Cs2SrPb (space group Fm-3m) / r2SCAN+rVV10 / magnetization M 0.0 Bohr magnetons per atom
WCoSi (space group P4₁22) / r²SCAN / mass per unit volume 12.41 g cm⁻³ / E_coh 6.11 eV atom⁻¹ / DOS at the Fermi level 0.58 per eV per atom
Fr₂NaAcCl₆ (space group R-3) / HSE06 / E_form -2.3 eV atom⁻¹
Mo₅Te₇Se₃ (space group Cm) / r2SCAN+rVV10 / mass per unit volume 7.31 g cm⁻³ / decomposition energy ΔEd (compound minus competing phases) 14 meV per atom / E_coh 4.14 eV atom⁻¹